NbSe5 (Cmcm), freestanding sheet, 1-layer by r2SCAN (remark: doubtful) → vacuum work function 4.35 eV
CaMgSb2 (Pmmn), (100) slab, t_film = 10.9 Å by HISS → vacuum work function 4.21 eV
Zr2PdAl2 (P4/mbm), (100) surface, 9.7 Å film by r2SCAN → vacuum work function 3.46 eV
AlY (Pm-3m), (110) slab, t_film = 15.1 Å by r2SCAN → vacuum work function 3.38 eV
HfRhGe (P-62m), (10-10) surface, 22.7 Å film by MS-B86bl → vacuum work function 3.80 eV
LaPtAlSi2 (I4mm), (100) slab, t_film = 10.9 Å by rev-vdW-DF2 → vacuum work function 3.96 eV
Rh3Cu (R-3m), (11-20) surface, 13.3 Å film by HSE06 → vacuum work function 4.49 eV
YPt2In (P2_1/m), (010) slab, t_film = 4.4 Å by SOGGA → vacuum work function 3.82 eV
RaMnSbF (P4/nmm), (100) slab, t_film = 4.5 Å by HSE03 (remark: not the ground state; doubtful: this k-mesh is coarse for a metal) → vacuum work function 3.17 eV
YbCuSb2, (100) film, about 13 Å thick, with Y for the outermost Yb by MS-B86bl → vacuum work function 3.85 eV
TaCo2Te3 (P2_1/m), freestanding sheet, thickness of 2 layers by vdW-DF → vacuum work function 4.40 eV
V3W5 (P4/mmm), (110) slab, t_film = 10.9 Å by GAM → vacuum work function 4.70 eV
ScZr8, (001) surface slab, thickness ~9 Å, Hf replacing the outermost Sc atoms by rev-vdW-DF2 → vacuum work function 4.14 eV
Zn2WMoN4 (P-6m2), (11-20) slab, t_film = 4.3 Å by PBEsol → vacuum work function 4.16 eV
Au2GaSn2 (Cmc2_1), (110) slab, t_film = 8.1 Å by HSE06 → vacuum work function 4.26 eV
Cu5Al, (10-10) surface slab, thickness ≈ 8 Å, indexed as {11-20} in the underlying hexagonal cell by HSE06 → vacuum work function 4.43 eV
V5RhPt4 (P4/mmm), (101) slab, t_film = 10.6 Å by AM05 → vacuum work function 4.11 eV
Zr5Se4 (I4/m), (110) slab, t_film = 14.6 Å by r2SCAN+SOC → vacuum work function 3.42 eV
ScTiNi (Pnma), (001) slab, t_film = 7.3 Å by PBEsol → vacuum work function 3.06 eV
AuBi, (10-10) surface slab, thickness: approx. 12 Å by BEEF-vdW → vacuum work function 4.18 eV
ZrNbMn4 (P-3m1), (10-10) slab, t_film = 4.2 Å by r2SCAN → vacuum work function 3.66 eV
B5As3Sb2 (C2), (100) slab, t_film = 3.9 Å by r2SCAN+D3(BJ) (remark: doubtful) → vacuum work function 4.74 eV
In2Sn5 (Immm), (100) slab, t_film = 8.4 Å by PBEsol → vacuum work function 4.06 eV
ZrRh3Ge2 (P6_3/mmc), (10-10) slab, t_film = 11.0 Å by LDA → vacuum work function 4.90 eV